DFT results

We ran PBEsol on LaAu2GeSb in P4/nmm (constrained to the LaPd2GeSb lattice) and found that its near-Fermi-level density of states (DOS, window half-width ≈ 0.2 eV) is 0.289 states/eV per atom.
We ran MS-PBEl on Ge2SnC2 in Imm2 and found that its near-Fermi-level density of states (DOS, window half-width ≈ 0.2 eV) is 0.187 states/eV per atom.
When Nb3ZrBi2P2 in P3m1 is calculated with r2SCAN+SOC, the near-Fermi-level density of states (DOS, window half-width ≈ 0.2 eV) is 0.559 states/eV per atom.
We ran PBEsol+SOC on PdCrSe4 in P2/m and found that its near-Fermi-level density of states (DOS, window half-width ≈ 0.2 eV) is 0.438 states/eV per atom, its maximum atom-resolved spin moment is 2.718 Bohr magnetons and its largest magnitude of the atomic orbital moment μL is 0.019 Bohr magnetons.
When AlNiO3 in R3c (constrained to the TiNiO3 lattice) is calculated with r2SCAN, the near-Fermi-level density of states (DOS, window half-width ≈ 0.2 eV) is 0.212 states/eV per atom, the spin polarization P close to the Fermi level is 100 %, the G_VRH is 55.98 GPa, the Hill Young's modulus EH is 145.2 GPa, the elastic constant C11 is 220.0 GPa and the elastic constant C12 is 103.0 GPa.
We ran AM05 on IrPtNi2Al4 in R-3m and found that its near-Fermi-level density of states (DOS, window half-width ≈ 0.2 eV) is 0.408 states/eV per atom.
We ran revTPSS on CePtPO in P4/nmm (at 8 GPa) and found that its near-Fermi-level density of states (DOS, window half-width ≈ 0.2 eV) is 1.077 states/eV per atom.
We ran r2SCAN on TaMo7 in P4/mmm (under uniaxial strain of -2.4% in the [110] direction, other dimensions fixed) (remark: doubtful) and found that its near-Fermi-level density of states (DOS, window half-width ≈ 0.2 eV) is 0.467 states/eV per atom.